Computed values

Calculations on an inhibitor layer of octylphosphonic acid (bound by OctPO3H2 → PC8H18O3* + ½ H2) on bare Ru(0001) slab (1.57 nm² cell) with r2SCAN+rVV10 (remark: this method missed its lab check on layers' densities and losses) yield a saturated surface coverage, with filling stopped when sites run out or the energy gain per further molecule is more than 2.0 eV below that of the first of 5.7 molecules per nm².
With rev-vdW-DF2//r2SCAN+rVV10, we obtain for an inhibitor layer of butanethiol (bound by BuSH + OH* → C4H9S* + H2O) on hydroxylated monoclinic HfO2(-111), with 2.3 terminal OH and 2.3 bridging OH per nm² (1.31 nm² cell) (remark: r2SCAN+rVV10 missed its lab check on layers' densities and losses; the full layer is unfavourable at 200 °C and 100 Pa) a saturated surface coverage, with filling stopped when sites run out or the energy gain per further molecule is more than 0.7 eV below that of the first of 3.8 molecules per nm².
Calculations on an inhibitor layer of pinacolborane (bound by HBpin → BC6H12O2* + ½ H2) on bare Mo(110) slab (1.54 nm² cell) with r2SCAN+rVV10 (remark: this method missed its lab check on layers' densities and losses) yield a saturated surface coverage, with filling stopped when sites run out or the energy gain per further molecule is more than 1.5 eV below that of the first of 2.6 molecules per nm².
Calculations on an inhibitor layer of (dimethylamino)trimethylsilane (bound by SiMe3(NMe2) → SiC5H14N* + ½ H2) on bare Rh(111) (0.99 nm² cell) with rev-vdW-DF2//r2SCAN+rVV10 (remark: r2SCAN+rVV10 missed its lab check on layers' densities and losses; its electronic state is in doubt) yield a saturated surface coverage, with filling stopped when sites run out or the energy gain per further molecule is more than 1.0 eV below that of the first of 2.0 molecules per nm².
Calculations on an inhibitor layer of iodoethane (bound by EtI → C2H5* + I*) on pristine TiN(100) (1.78 nm² cell) with r2SCAN+rVV10 (remark: this method missed its lab check on layers' densities and losses; its electronic state is in doubt) yield a saturated surface coverage, with filling stopped when sites run out or the energy gain per further molecule is more than 0.6 eV below that of the first of 1.7 molecules per nm².
Calculations on an inhibitor layer of aniline (bound by aniline → C6H6N* + H*) on clean CoSi2(111) surface with Si-Co-Si trilayer termination (1.10 nm² cell) with optB88-vdW//r2SCAN+rVV10 (remark: r2SCAN+rVV10 missed its lab check on layers' densities and losses) yield a saturated surface coverage, with filling stopped when sites run out or the energy gain per further molecule is more than 0.6 eV below that of the first of 4.6 molecules per nm².
With ωB97M-V//r2SCAN+rVV10, we obtain for an inhibitor layer of (3-aminopropyl)triethoxysilane (bound by APTES + H* → SiC7H18NO2* + C2H6O) on amorphous Al2O3 film surface with an areal OH density of 7.2/nm² (1.11 nm² cell) (remark: r2SCAN+rVV10 missed its lab check on layers' densities and losses; one more molecule would fit; one patch of a glass that a learned potential made; the slab has a lower form) a saturated surface coverage, with filling stopped when sites run out or the energy gain per further molecule is more than 0.9 eV below that of the first of 1.8 molecules per nm².
With rev-vdW-DF2//r2SCAN+rVV10, we obtain for an inhibitor layer of pyridine (bound by pyridine → C5H4N* + ½ H2) on bare cubic TaN(100), distorted (1.54 nm² cell) (remark: r2SCAN+rVV10 missed its lab check on layers' densities and losses; its electronic state is in doubt; r2SCAN+rVV10's magnetism here may be an artefact) a saturated surface coverage, with filling stopped when sites run out or the energy gain per further molecule is more than 1.5 eV below that of the first of 5.2 molecules per nm².
With rev-vdW-DF2//r2SCAN+rVV10, we obtain for an inhibitor layer of ethanol (bound by EtOH + OH* → C2H5O* + H2O) on wurtzite CoO(0001) with 5.7 bridging OH per nm² (a model of cobalt's native oxide) (1.40 nm² cell) (remark: r2SCAN+rVV10 missed its lab check on layers' densities and losses; this method nearly closes the oxide's gap) a saturated surface coverage, with filling stopped when sites run out or the energy gain per further molecule is more than 0.9 eV below that of the first of 5.7 molecules per nm².